Simulation summary

compound  space group  case  method  result
trigonal Nb<sub>2</sub>C  No. 164  Y dopant on a Nb site, 1 in 18  r2SCAN  cell parameter a 3.155 Å; c lattice constant 5.015 Å; average distance from the dopant site to its 3 nearest neighbors 2.379 Å; atomic volume change ΔΩ/Ω<sub>0</sub> 2.076 %
hexagonal YGaO3  P63cm  Lu substituting for Y (site 1 of 2), 1 in 6  r2SCAN  cell parameter a 6.034 Å; c lattice constant 11.62 Å; average distance from the dopant site to its 7 nearest neighbors 2.264 Å; atomic volume change ΔΩ/Ω<sub>0</sub> -0.677 %
hexagonal NbMo<sub>3</sub>C<sub>2</sub>N<sub>2</sub>  No. 187  -  r2SCAN  cell parameter a 2.909 Å; c lattice constant 11.37 Å
tetragonal CaPd<sub>4</sub>Ge<sub>2</sub>  No. 136  -  r2SCAN  cell parameter a 7.916 Å; c lattice constant 3.838 Å; density ρ 8.438 g/cm^3; average nearest-neighbor distance ⟨d<sub>NN</sub>⟩ 2.593 Å; shortest nearest-neighbor distance 2.512 Å
pyrochlore-type In<sub>2</sub>Si<sub>2</sub>O<sub>7</sub>  -  Te dopant on an In site, 1 in 8  r2SCAN  cell parameter a 9.509 Å; atomic volume change ΔΩ/Ω<sub>0</sub> 2.460 %
orthorhombic RhAsS  No. 29  Ru dopant on a Rh site, 1 in 8  r2SCAN  cell parameter a 5.809 Å; b-axis lattice constant 5.819 Å; c lattice constant 5.802 Å; average distance from the dopant site to its 6 nearest neighbors 2.410 Å; atomic volume change ΔΩ/Ω<sub>0</sub> 0.071 %
Sr2Pt3PdSi4  P-4m2  -  r2SCAN  cell parameter a 4.313 Å; c lattice constant 9.867 Å
monoclinic Fe<sub>2</sub>Co<sub>2</sub>Al<sub>7</sub>  No. 12  Ni dopant on a Fe site, 1 in 6  PBEsol  cell parameter a 6.108 Å; b-axis lattice constant 7.378 Å; c lattice constant 6.447 Å; average distance from the dopant site to its 11 nearest neighbors 2.538 Å; atomic volume change ΔΩ/Ω<sub>0</sub> -0.060 %
tetragonal Mg<sub>15</sub>PbGe<sub>8</sub>  No. 119  -  r2SCAN  cell parameter a 8.496 Å; c lattice constant 13.91 Å
HfFe4Al8  I4/mmm  Mn substituting for Fe, 25% Mn  r2SCAN  cell parameter a 8.591 Å; c lattice constant 4.982 Å; average distance from the dopant site to its 10 nearest neighbors 2.544 Å; atomic volume change ΔΩ/Ω<sub>0</sub> 1.326 %
In7P4As3  R3m  Cd substituting for In (site 1 of 7), 1 in 21  r2SCAN  cell parameter a 4.233 Å; c lattice constant 72.66 Å; average distance from the dopant site to its 4 nearest neighbors 2.598 Å; atomic volume change ΔΩ/Ω<sub>0</sub> -0.173 %
hexagonal La<sub>3</sub>CuGeS<sub>7</sub>  No. 173  P dopant on a S site (site 2 of 3), 1 in 14  r2SCAN  cell parameter a 10.40 Å; c lattice constant 5.925 Å; mean distance between the dopant and the closest atom 2.206 Å; atomic volume change ΔΩ/Ω<sub>0</sub> 0.520 %
monoclinic Li<sub>8</sub>Pb<sub>3</sub>  No. 12  -  r2SCAN  cell parameter a 8.222 Å; b-axis lattice constant 4.737 Å; c lattice constant 11.02 Å
triclinic SrCl<sub>4</sub>  No. 2  I dopant on a Cl site (site 3 of 4), 1 in 24  r2SCAN  cell parameter a 5.391 Å; mean distance between the dopant and the closest atom 2.446 Å; atomic volume change ΔΩ/Ω<sub>0</sub> 2.551 %
orthorhombic RuIr<sub>3</sub>Si<sub>2</sub>  No. 26  Fe dopant on an Ir site (next to 6 Ir, 2 Ru and 5 Si), 1 in 12  r2SCAN  cell parameter a 3.958 Å; b-axis lattice constant 7.567 Å; c lattice constant 5.320 Å; average distance from the dopant site to its 13 nearest neighbors 2.707 Å; atomic volume change ΔΩ/Ω<sub>0</sub> -0.378 %
purple plague (AuAl2)  Fm-3m  Ga substituting for Au, 5% Ga  r2SCAN  cell parameter a 6.008 Å; average distance from the dopant site to its 8 nearest neighbors 2.629 Å; atomic volume change ΔΩ/Ω<sub>0</sub> -0.146 %